Computed values

formula & symmetry & system & functional & remark & result \\
\hline
fluorite-type platinum dialuminide & Fm-3m & - & r2SCAN & - & elongation of the crystal's equilibrium form 1; Wulff shape flatness 1; average surface energy γ_avg of the Wulff particle 1.39 J/m2; formation energy at a particle size of 5 nm -0.774 eV per atom; Wulff shape sphericity Ψ 0.93; area fraction of {100} facets in the Wulff shape 0.2 % \\
Y2MoTe3O12 & Pnma & - & r2SCAN+rVV10 & - & density ρ 5.64 g/cc; energy above the convex hull of competing phases -26 meV atom⁻¹; cohesive energy per atom 5.38 eV per atom \\
Tm4HfN5 & I4/m & - & r2SCAN & - & density ρ 11.70 g/cc; energy above the convex hull of competing phases 7 meV atom⁻¹; electronic DOS g(EF) 0.13 per eV per atom \\
GaAlSbAs & R3m & - & the study of doping limits (r2SCAN+rVV10, against HSE06's band edges) & - & n-type Fermi-level pinning position below the conduction band edge -1.04 eV; p-type pinning level E_pin − E_VBM -0.71 eV \\
K4Nb2O7 & C2/m & - & r2SCAN0 & - & V/N 19.3 Å3/atom \\
Ag4AlF7 & C2/m & - & r2SCAN+rVV10 & - & net spin moment 0.00 μB per atom \\
Ce3In & Pm-3m & - & r2SCAN+rVV10 & - & ΔHf -0.31 eV per atom \\
CuNb4Se8 & P63/mmc & neutral vacant Se site & r2SCAN+rVV10 & - & ΔM_tot per vacancy 0.00 μB \\
GeSb2Se4 & R3m & - & r2SCAN+rVV10 & - & ΔHf -0.23 eV per atom \\
ZnNi2O4(110) surface & I41/a & - & r2SCAN & - & VBM depth below vacuum 5.35 eV \\
Ba17CdCr12S36 & P1 & - & r2SCAN & - & V/N 23.8 Å3/atom \\
Th4Si3S(201) surface & Cmmm & - & RPBE & on (201), N next to Th, H to Si and Th & Ea(NH3(g) dissociative adsorption, RPBE) 0.18 eV; activation barrier Ea for NH3(ads) dissociation calculated with the RPBE functional 0.91 eV; transition-state energy ETS for dissociative adsorption of NH3 with the RPBE functional 0.184 eV; RPBE energy of NH3 fragments coadsorbed on neighboring sites -0.57 eV \\